Computed values

Cu4RbS3 (space group P4/mmm), K substitutional on Rb, site fraction 1/4 by DFT-PBE -> a 3.929 Å, c 9.512 Å, average bond length at the dopant site (20 nearest neighbors) 3.692 Å, volume change per atom -0.864 %
Pt2GeSi (space group Pmn21) by DFT-r2SCAN -> a 3.634 Å, b-axis length 5.741 Å, c 6.040 Å, density ρ 12.94 g/cm3, average nearest-neighbor distance ⟨d_NN⟩ 2.456 Å, minimum interatomic distance 2.418 Å